DFT results

## elemental rhodium in Fm-3m, No. 225, substitutional Sb on the Rh site at the maximum of the generalized stacking fault energy (GSFE) curve for 1/6[11-2] slip on the (111) plane
PBEsol on r²SCAN geometries results
remark: not checked against measurements
ΔE_seg (site adjacent to the fault plane, nearest position, negative = segregation favored): -0.218 eV

## Zr5Sn3B in P63/mcm, No. 193, r2SCAN lattice parameters and atomic positions
r²SCAN results
ρλ along the a axis at constant λ: 46.1 ×10⁻¹⁶ Ω m²
ρλ along the c axis at constant λ: 12.1 ×10⁻¹⁶ Ω m²
resistivity times electron mean free path (same λ for all states, from the directional mean of the conductivity): 23.8 ×10⁻¹⁶ Ω m²

## the gas-phase dissociative electron attachment e⁻ + HfHF → HfH + F⁻
PBE0-D3(BJ)//ωB97X-D3(BJ) results
remark: not checked against measurements
Eth (thermochemical, 0 K): 3.53 eV

## BN in F-43m, Ti on B's site, charge +1, atom: N with 4 B at 1.57 Å, 3.0 Å from the defect
PBEsol ΔSCF on r²SCAN geometries results
remark: such values missed their lab check
binding-energy shift of the N 1s photoemission peak from its position in the defect-free material: 0.68 eV

## gas-phase reaction Al(OMe)3 → AlH(OMe)2 + HCHO
ωB97M(2)//PBE0-D3(BJ) results
remark: not checked against measurements; the saddle lies below the separated products
ΔH‡_298K for a single step: 197.6 kJ/mol

## pseudomorphic gold on TiN(111) with a complete oxygen monolayer in the next nitrogen sites
rev-vdW-DF2 results
remark: the same calculation in r2SCAN+rVV10 missed its lab check on wetting; an idealized termination
energy per atom to add ML 1, referenced to strain-free bulk metal (negative if wetting): 0.68 eV
energy per atom to add ML 2, referenced to strain-free bulk metal: 0.15 eV
energy per atom to add ML 3, referenced to strain-free bulk metal: 0.02 eV
Δγ for the first monolayer, bulk-metal reference: 1.40 J/m2
Eb(1 ML) = (E_slab + N E_atom − EML/slab)/N: 2.69 eV

## Nb2B3 in Cmcm
RPBE results
remark: not checked against measurements
e-ph coupling constant: 0.386
transport electron-phonon coupling constant λtr along a: 0.398
λtr (∥ b): 0.392
transport electron-phonon coupling constant λtr along c: 0.376
logarithmic average phonon frequency ω_log: 34.6 meV

## NiSi in Pnma, MnP-type structure, axes b < a < c, in shear on (001) along [010], other stresses relaxed
RPBE results
remark: not well converged with the k-mesh, so an early peak may not be real
true (Cauchy) shear stress when sheared by 1.4%: 1.43 GPa
true (Cauchy) shear stress when sheared by 3.5%: 3.48 GPa
true (Cauchy) shear stress when sheared by 7%: 6.24 GPa
true (Cauchy) shear stress when sheared by 8.8%: 7.06 GPa
true (Cauchy) shear stress when sheared by 9.6%: 7.18 GPa
true (Cauchy) shear stress when sheared by 10.1%: 6.90 GPa

## ZnO (space group P6_3mc) doped with 5.9×10²⁰ cm⁻³ of F replacing 1.39% of the O atoms, periodically repeated neutral dopants, lattice constants fixed at the undoped r2SCAN values, no SOC
LAK on r²SCAN geometries results
remark: not checked against measurements
Fermi level relative to the conduction band minimum of the undoped host at the same electron concentration with a jellium background: 0.836 eV

## amorphous 1:1:2 indium-gallium-zinc oxide, O atom (bonded to 3 In and 1 Zn at 1.96 to 2.30 Å), melt-quench model no. 5, without defects
r²SCAN with semicore states results
remark: such values missed their lab check; a learned potential made the glass
C_Q(¹⁷O): -1.92 MHz

## gas-phase EI fragmentation pathway AlCl3(AsH3) + e⁻ → AlCl2(AsH3) + Cl⁺ + 2e⁻
ωB97M-V//ωB97X-D3(BJ) results
remark: not checked against measurements
Eth (thermochemical, 0 K): 18.24 eV

## β-Si3N4(0001) with 6.0 NH2 and 6.0 NH per nm², Cl atom (in ClH4HfN2; bonded to Hf; accepting an H bond from N) of the adsorbed product of the step N-HfCl2(NH2)* + NH3 → N-HfCl(NH2)2* + HCl (earlier: HfCl4 binds at N-H and loses Cl as HCl, then NH3 replaces the grafted group's Cl with NH2, releasing HCl), coverage 0.67 per nm²
r²SCAN on r²SCAN+rVV10 geometries results
remark: the product may have lower forms
ground-state Bader charge of Cl: -0.76 e
Bader charge on core-ionised Cl, counting the hole's positive charge: 0.03 e
increase in the adsorbate's Bader electron population with the core hole (an overestimate of the charge transfer): 0.22

## aqueous conversion of [Fe(NH2OH)2(H2O)4]²⁺ (octahedral, quintet, ligand bound by 2 O on N, protonated at amine N ×2) to [Fe(NH2OH)2(H2O)3]²⁺ (trigonal bipyramidal, quintet, ligand bound by 2 O on N, protonated at amine N ×2), balanced by liquid water; ligand, in any protonation state: hydroxylamine
LC-ωPBE-D3(BJ)/SMD//B3LYP-D4 with no outer waters results
remark: not checked against measurements
standard Gibbs energy change at 25 °C: 2.1 kJ/mol

## Ge(001) 2×1 surface without co-adsorbates, reaction BH2* → BH* + H* (decomposition of an adsorbed fragment; the group's H moves to a surface Ge atom that is three or more bonds from its site, and its B atom bonds to a surface Ge atom that is two bonds from its site) at the two atoms of one dimer (Ge-BH2 and Ge-H), A = 2.56 nm² per surface cell
transition-state theory on RPBE//r²SCAN+rVV10 results
remark: r2SCAN+rVV10 missed its lab check on barriers; a state with two lone dangling bonds may have a lower, spin-polarized form; the surface rearranged as it relaxed
log10 of the rate coefficient for crossing the barrier, in s⁻¹, at 300 °C: -2.8
log10 of the rate coefficient for crossing the barrier, in s⁻¹, at 400 °C: -0.4
log10 of the rate coefficient for crossing the barrier, in s⁻¹, at 500 °C: 1.4

## first transition state in the aqueous cleavage of the Si-C bond of SiF3-CH(SiH3)2 (a cluster model of SiC or SiCO) by water, 3 further explicit waters, in pure water, associative path; at this point: 2 Si-O bonds form
ωB97M-V/SMD//B3LYP-D4 results
WBI(Si–C_leaving): 0.77
net atomic charge of the silicon centre from intrinsic atomic orbitals: 1.90 e
leaving C atom charge (IAO): -1.28 e

## an adlayer of atomic N on Ir(211), 1.09 nm² cell
optB88-vdW//rev-vdW-DF2 results
remark: the surface itself rearranges; at best metastable in rev-vdW-DF2
integral formation energy per adsorbate at 19.2 nm⁻², referred to gaseous N2: 0.93 eV

## loss of H⁺ and 2 H2O from [VOF(OH)(H2O)3]⁺ in water to give [VOF(OH)2]
r²SCAN-D4/SMD//B3LYP-D4 with no outer waters and a literature proton hydration energy results
remark: the same calculation in ωB97M-V/SMD missed its lab check; the method's mean absolute error on like measurements is 4.0 log units
acid dissociation constant (pKa) at 25 °C: -8.4

## gaseous BCl3(NHMe2), name: trichloro(dimethylamine)boron
ωB97M-V//ωB97X-D3(BJ) results
remark: not checked against measurements; the ion is at best metastable; a dipole-bound anion wouldn't show in this basis
adiabatic electron affinity (optimised anion fragmented but still loosely held together): -0.62 eV

## aqueous conversion of [TiBr(OH)3(H2O)2] (distorted octahedral, singlet) to [TiBr(OH)3] (tetrahedral, singlet), water in the balanced reaction taken as liquid
ωB97M-V/SMD//B3LYP-D4 with no outer waters results
remark: not checked against measurements
standard Gibbs energy change at 25 °C: 8.0 kJ/mol

## elementary step MoCl5* → MoCl4* + Cl* on H-covered Mo(110) with 5.3 preadsorbed H atoms per nm², in-plane cell area 1.12 nm²
RPBE//rev-vdW-DF2 results
remark: the clean surface's value is doubtful; further bonds break past the saddle; the top lies below the separated reactants or products
coverage-induced shift of the transition-state energy from its clean-surface value, both relative to the gas phase: 0.02 eV

## NiCl2 bulk phase in R-3m, etch reaction NiCl2(s) + CH4(g) → NiCl(CH3)(g) + HCl(g)
ωB97M-V//r²SCAN+rVV10 results
remark: only r2SCAN+rVV10 has a lab check's verdict
overall reaction energy per removed atom: 4.40 eV

## amorphous SiO2 with 4.1 OH per nm², tetrakis(dimethylamido)hafnium adsorbed on a full inhibitor layer of trimethoxy(propyl)silane (bound by Si(nPr)(OMe)3 + H* → SiC5H13O2* + CH4O; 2.8 per nm²), less one molecule per cell,, 1.45 nm² cell, gas at 10 Pa
transition-state theory on HSE06-D3(BJ)//r²SCAN+rVV10 results
remark: not checked against measurements; one patch of a glass that a learned potential made; the slab has a lower form; with estimated vibrations
log10 of the fractional coverage of physisorbed or chemisorbed intact molecules in equilibrium with the gas at 250 °C, not counting reactions: -7.7

## boundary in a bicrystal of WC-type TaN twinned on (11-23)
r²SCAN + Landauer transport results
remark: this method missed its lab check on pure metals' clean boundaries; sensitive to the cell, as the crystal has few channels
RA of the spin-up channel alone: 71.9 fΩ m²
spin-down specific resistance: 153 fΩ m²

## NH3-assisted hydrolysis of the Si–Ge bond in the SiGe cluster model Si(GeH3)(OH)2-GeH3 in aqueous solution, 3 additional explicit H₂O, etchant at 1 mol L⁻¹, associative reaction path
PBE0-D3(BJ)/SMD//B3LYP-D4 results
remark: this method missed its lab check; in ωB97M-V/SMD it lies below a neighboring minimum, so is no barrier from that side
free energy of the Si–O bond-forming transition state TS1 relative to the isolated reactants at 25 °C: 54.8 kJ/mol
Gibbs energy of the Si–Ge cleavage/H-transfer transition state TS2 at 25 °C relative to the reactants at infinite separation: 45.4 kJ/mol

## Zn and Ge co-doped wurtzite GaN (16.7% and 16.7% of cation sites, respectively), single-domain, fully relaxed Ga32Zn8Ge8N48 supercell, one special quasi-random structure
r²SCAN results
remark: not checked against measurements
piezoelectric constant e33: 0.64 C/m²
piezoelectric constant e31: -0.38 C/m²
piezoelectric constant e15: -0.26 C/m²
piezoelectric modulus e31,f of a laterally clamped film: -0.54 C/m²

## the reaction Al(Me-amd)(C2H5)2* → Al(C2H5)2* + Me-amd* on Al/Rh-terminated RhAl(110), Me-amd: N,N'-dimethylacetamidinate
rev-vdW-DF2 results
remark: this method missed its lab check; only an estimate, as no saddle converged
Ea from the adsorbed reactant: 0.15 eV
saddle-point energy with respect to the gaseous reactant: -1.63 eV

## zinc-blende Si0.5Ge0.5, Si self-interstitial, chemically ordered alloy, total spin moment of 1 μ_B in the +1 charge state and 0 μ_B in the 0 charge state
HISS results
remark: one charge is never the lowest (negative U); this method missed its lab check
transition level ε(+1/0) measured from the VBM: 0.31 eV
transition level ε(+1/0) measured down from the CBM: 1.04 eV

## Ga2O3 (amorphous), Ga atom (bonded to 4 O; 3.92 Å from the defect) at an O vacancy (charge 0; the missing O was bonded to 4 Ga; nearest metals Ga at 1.5 Å, Ga at 1.8 Å, Ga at 2.3 Å, Ga at 2.3 Å and Ga at 3.4 Å)
r²SCAN results
remark: such values missed their lab check; a learned potential made the glass
⁷¹Ga NMR quadrupolar coupling parameter C_Q: -17.8 MHz
EFG asymmetry parameter η: 0.82

## a-HfO2 with a surface OH coverage of 6.7 per nm², reaction TiCl4 → TiCl3* + Cl*, A = 1.19 nm² per cell
r²SCAN+rVV10 results
remark: this method missed its lab check on barriers; a lower path may exist; a proton moves first, over the path's highest saddle; one patch of a glass that a learned potential made; other bonds change too
transition-state energy (relative to the separated reactants, after a proton's move): -1.68 eV

## Br⁻ production by DEA to gas-phase MoBr5 with MoBr4 as the neutral fragment
B2GP-PLYP-D3(BJ)//ωB97X-D3(BJ) results
remark: not checked against measurements
Eth (thermochemical, 0 K): -1.68 eV

## an N vacancy near the interface of Si4O5N2 on Si(001), 0.6 Å into the Si from interface 1, at a site bonded to 3 Si
HSE results
remark: one site in one model; the carrier is trapped on other atoms nearby; this method missed its lab check
vertical charge transition level above the Si VBM (charge 0 → -1): 0.77 eV
lattice relaxation energy following the vertical 0 → -1 transition: 0.34 eV
vertical charge transition level above the Si VBM (charge -1 → 0): 0.15 eV
lattice relaxation energy following the vertical -1 → 0 transition: 0.28 eV
ΔQ between the relaxed geometries of charge states 0 and -1: 2.0 amu^½ Å

## gas-phase reaction WOBr4 → WBr4 + O
a collision-limit estimate on PBE0-D3(BJ) results
remark: not checked against measurements
upper-bound log10 k(p→∞) at 200 °C, with k in s⁻¹: -43.4
upper-bound log10 k(p→∞) at 300 °C, with k in s⁻¹: -32.9
upper-bound log10 k(p→∞) at 400 °C, with k in s⁻¹: -25.5